Simulation summary

We ran HISS on interstitial H near the interface of Si3N4 on the polar faces of Al0.25Ga0.75N (2.0 Å into the amorphous Si3N4 from interface 2, the N face, (000-1), of Al0.25Ga0.75N against Si3N4, bonded to 1 N at charge +1, bonded to 1 N at charge -1, Fermi level at the VBM of Al0.25Ga0.75N, against H2 molecules) (remark: one site in one model; includes a wider rearrangement of the stack; the defect moves or rebonds away from this site; the H stays a proton, with its electrons on the stack's own atoms; not converged with the cell's size; not checked against measurements) and found that its ΔHf (q = -1) is 1.62 eV.

We ran RPBE//rev-vdW-DF2 on Al(CH2CHCH2)Cl/NiAl(100) (Al-terminated) (remark: the same calculation in rev-vdW-DF2 missed its lab check) and found that its energy of formation from Al(s), CH4(g), HCl(g) and H2(g) is 1.07 eV.

When chlorine substituting for oxygen in amorphous InGaZnO4 with a low density of 5.53 g/cm³ (O site, host d(O–In) = 2.14, 2.18, 2.25, 2.26 Å, EF = E_CBM, μ = ½E(Cl2) and ½E(O2)) is calculated with HSE06 (remark: a learned potential made the glass; not checked against measurements; one site in one model), the charged-state formation energy (q = +1) is 0.55 eV.

When interstitial H near the interface of amorphous Al2O3 on ZnO(11-20) (2.3 Å into the ZnO from interface 1, bonded to 1 O at charge +1, bonded to 2 Zn at charge -1, Fermi level at the VBM of ZnO, against H2 molecules) is calculated with HISS (remark: one site in one model; not checked against measurements), the ΔHf (q = +1) is -3.23 eV, the ΔHf (q = 0) is 2.73 eV and the ΔHf (q = -1) is 4.75 eV.

We ran r²SCAN+rVV10//rev-vdW-DF2 on CH2C(O)CHCHCHCH(ads) on Pt(111) (remark: the same calculation in rev-vdW-DF2 missed its lab check) and found that its formation energy E_f with respect to gaseous CH4, H2O and H2 is 6.09 eV.

When silicon substituting for aluminum near the interface of amorphous Al2O3 on amorphous InGa3Zn2O8 (0.3 Å into the amorphous Al2O3 from interface 2, at a site bonded to 4 O, Fermi level at the VBM of amorphous InGa3Zn2O8, against Si and fcc Al) is calculated with r2SCAN (remark: one site in one model; not checked against measurements), the ΔHf (q = +1) is -1.47 eV.

We ran optB88-vdW//rev-vdW-DF2 on CH2 adsorbed on Ru(0001) precovered with 1.9 (Cp) per nm² (1.59 nm² cell) (remark: the same calculation in rev-vdW-DF2 missed its lab check on clean surfaces) and found that its formation energy ΔEf with respect to gaseous CH4 and H2 is 0.60 eV.

We ran r2SCAN on an O vacancy near the interface of GeO2 on Ge(110) (0.3 Å into the amorphous GeO2 from interface 1, at a site bonded to 2 Ge, Fermi level at the VBM of Ge, against O2 molecules) (remark: one site in one model; not checked against measurements) and found that its ΔHf (q = 0) is 2.49 eV.

We ran DD-PBE0 on O_i in a-In-Ga-Zn-O (In:Ga:Zn = 3:2:1) (relative to (1/2)O2 with EF at the CB minimum, site whose relaxed q = 0 state is a peroxy group, bonds in Å: first O to Ga 1.88 and In 2.26, second O to In 2.10 and 2.24) (remark: a learned potential made the glass; not checked against measurements, and a related check on crystals missed; one site in one model) and found that its charged-state formation energy (q = 0) is 0.75 eV and its charged-state formation energy (q = -2) is -1.70 eV.

We ran r²SCAN+rVV10//rev-vdW-DF2 on SiHI2* on Si-precovered Ni-terminated δ-Ni2Si(100) (cell axes ordered b < a < c, 15.3 Si per nm²) (surface cell area 1.05 nm²) (remark: the same calculation in rev-vdW-DF2 missed its lab check on clean surfaces) and found that its formation energy E_f with respect to gaseous HI, SiH4 and H2 is -2.48 eV.

When gallium substituting for hafnium near the interface of amorphous HfO2 on amorphous InGa3Zn2O8 (0.8 Å into the amorphous HfO2 from interface 2, at a site bonded to 6 O, Fermi level at the VBM of amorphous InGa3Zn2O8, against α-Ga and hcp Hf) is calculated with HISS (remark: one site in one model; a hybrid's energy for a metal is a doubtful reference; not checked against measurements), the ΔHf (q = +1) is 5.04 eV, the ΔHf (q = 0) is 7.52 eV and the ΔHf (q = -1) is 8.66 eV.

We ran r²SCAN+rVV10//rev-vdW-DF2 on CHCC(O)O(ads) on Ir(100) (remark: the same calculation in rev-vdW-DF2 missed its lab check) and found that its formation energy E_f with respect to gaseous CH4, H2O and H2 is 3.94 eV.

We ran r2SCAN on a near-interface Ga vacancy, HfO2 on (110) GaAs (5.0 Å into the GaAs from interface 2, the lower (110) face of GaAs against HfO2, at a site bonded to 4 As, Fermi level at the VBM of GaAs, against α-Ga) (remark: one site in one model; a broken-symmetry spin state; not checked against measurements) and found that its ΔHf (q = -1) is 3.77 eV.

We ran HSE06 on oxygen interstitial (O_i) in amorphous In-Zn oxide with In:Zn = 1:2 (site mean, EF set to the CBM, μ = ½E(O2)) (remark: a learned potential made the glass; not checked against measurements, and a related check on crystals missed) and found that its charged-state formation energy (q = -2) is -0.65 eV.

We ran rev-vdW-DF2 on CH3NC(CH2)NCH2 adsorbed on Al/Cu-terminated θ-CuAl2(101) (remark: this method missed its lab check) and found that its formation energy E_f with respect to gaseous CH4, NH3 and H2 is 3.99 eV.

We ran r2SCAN on interstitial hydrogen near the interface between Al2O3 and Si(001) (7.9 Å into the Si from interface 2, the lower (001) face of Si against Al2O3, bonded to 2 Si at charge +1, bonded to 1 Si at charge -1, Fermi level at the VBM of Si, against H2 molecules) (remark: one site in one model; its depth differs with its charge; not checked against measurements) and found that its ΔHf (q = +1) is 1.09 eV.

When H_i near a-SiO2 on β-Ga2O3(010) (2.1 Å into the β-Ga2O3 from interface 2, bonded to 1 O at charge +1, bonded to 1 O at charge -1, Fermi level at the VBM of β-Ga2O3, against H2 molecules) is calculated with HSE06 (remark: one site in one model; the H stays a proton, with its electrons on the stack's own atoms; not checked against measurements), the ΔHf (q = -1) is 4.53 eV.

We ran RPBE//rev-vdW-DF2 on atomic H adsorbed on Si-terminated Mo3Si(110) precovered with 17.7 F per nm² (1.35 nm² cell) (remark: the same calculation in rev-vdW-DF2 missed its lab check on clean surfaces; the surface itself rearranges) and found that its ΔE_form, H2(g) reference is 0.24 eV and its ΔΔE_ads vs. clean surface (positive = weaker binding) is 0.17 eV.

When H interstitial (H_i) near the interface, o-HfO2(100) on a-SiO2 (1.8 Å into the amorphous SiO2 from interface 1, bonded to 1 O at charge +1, bonded to 1 Si at charge -1, Fermi level at the VBM of orthorhombic HfO2, against H2 molecules) is calculated with r2SCAN (remark: one site in one model; the H stays a proton, with its electrons on the stack's own atoms; not checked against measurements), the ΔHf (q = 0) is 1.77 eV.

We ran HISS on interstitial O atom in the vicinity of the a-Al2O3/a-In3GaZn2O8 interface (2.7 Å into the amorphous In3GaZn2O8 from interface 1, bonded to 1 In + 1 O + 1 Zn at charge +1, bonded to 2 Ga + 1 In at charge -2, Fermi level at the VBM of amorphous In3GaZn2O8, against O2 molecules) (remark: one site in one model; its depth differs with its charge; not checked against measurements) and found that its ΔHf (q = +1) is -1.01 eV.

We ran HSE06 on an O vacancy holding one H in amorphous In-Sc oxide (In:Sc = 5:1) (mean over sites, Fermi level at the conduction band minimum, against ½O2 and ½H2) (remark: a learned potential made the glass; not checked against measurements) and found that its charged-state formation energy (q = +1) is 3.18 eV.

When CH3CCHC(CH3)O(ads) on CoSi2(110) with Co/Si termination is calculated with optB88-vdW//rev-vdW-DF2 (remark: the same calculation in rev-vdW-DF2 missed its lab check), the formation energy E_f with respect to gaseous CH4, H2O and H2 is 3.57 eV.

We ran HSE06 on interstitial O near the interface of SiO2 on Si(110) (0.5 Å into the Si from interface 2, bonded to 2 Si at charge 0, Fermi level at the VBM of Si, against O2 molecules) (remark: one site in one model; not checked against measurements) and found that its ΔHf (q = 0) is -3.16 eV.

We ran HSE06 on Cl_O in amorphous In-Ga-Zn-O (In:Ga:Zn = 5:1:3) (O site with d(O–Zn) = 2.10 Å and d(O–In) = 2.10, 2.12, 2.33 Å in the defect-free cell, εF at CBM, μ = ½E(Cl2) and ½E(O2)) (remark: a learned potential made the glass; not checked against measurements; one site in one model; includes a lasting rearrangement of the glass) and found that its charged-state formation energy (q = +1) is 1.18 eV.

When interstitial O atom in the vicinity of the a-Al2O3/a-InGaZn4O7 interface (4.3 Å into the amorphous InGaZn4O7 from interface 1, bonded to 1 Ga + 1 In + 2 Zn at charge 0, bonded to 2 Al + 1 In + 1 Zn at charge -2, Fermi level at the VBM of amorphous InGaZn4O7, against O2 molecules) is calculated with HSE06 (remark: one site in one model; includes a wider rearrangement of the stack; not converged with the cell's size; its depth differs with its charge; not checked against measurements), the ΔHf (q = -2) is 4.19 eV.

We ran HISS on Cl interstitial defect in amorphous Ga2O3 (at a site where it rests at charge -1 as a chloride ion, with Cl bonded to Ga at 2.63 Å, Fermi level at the conduction band minimum, against ½Cl2) (remark: a learned potential made the glass; not checked against measurements; one site in one model) and found that its charged-state formation energy (q = -1) is -1.19 eV.

We ran HISS on aluminum substituting for gallium near the interface of amorphous Al2O3 on amorphous InGaZnO4 (2.2 Å into the amorphous InGaZnO4 from interface 1, at a site bonded to 5 O, Fermi level at the VBM of amorphous InGaZnO4, against fcc Al and α-Ga) (remark: one site in one model; includes a wider rearrangement of the stack; a hybrid's energy for a metal is a doubtful reference; not checked against measurements) and found that its ΔHf (q = +2) is -6.87 eV and its ΔHf (q = +1) is -4.45 eV.

We ran r²SCAN+rVV10//rev-vdW-DF2 on cyclo[C(CH3)(SiH)CHCHCHCH]* on ZrSi2(021), Si termination, indexed with c < a < b (remark: the same calculation in rev-vdW-DF2 missed its lab check) and found that its formation energy E_f with respect to gaseous CH4, SiH4 and H2 is 5.97 eV.

When F_O in amorphous In-Ga-Zn-O (In:Ga:Zn = 1:1:2) (O site originally coordinated by two Ga (1.79, 1.85 Å) and one Zn (1.94 Å), Fermi level at the CBM, referenced to ½F2 and ½O2) is calculated with HSE06 (remark: a learned potential made the glass; not checked against measurements; one site in one model; it settled at another place or with other bonds), the charged-state formation energy (q = +1) is -0.54 eV.

We ran RPBE//rev-vdW-DF2 on HfHF(ads) on HfN(100) with Hf/N termination (remark: the same calculation in rev-vdW-DF2 missed its lab check) and found that its E_form (ref. Hf(s), HF(g)) is -1.52 eV.

When cyclo-CCHCH(O)CHCH_ads at the Rh(100) surface is calculated with r²SCAN+rVV10//rev-vdW-DF2 (remark: the same calculation in rev-vdW-DF2 missed its lab check), the formation energy E_f with respect to gaseous H2O, CH4 and H2 is 5.61 eV.

When Cl-precovered Mo(321) (7.2 Cl per nm²) with adsorbed CH3O (surface cell area 1.11 nm²) is calculated with RPBE//rev-vdW-DF2 (remark: the same calculation in rev-vdW-DF2 missed its lab check on clean surfaces), the formation energy E_f with respect to gaseous CH4, H2O and H2 is 0.63 eV and the ΔΔE_ads vs. clean surface (positive = weaker binding) is 0.80 eV.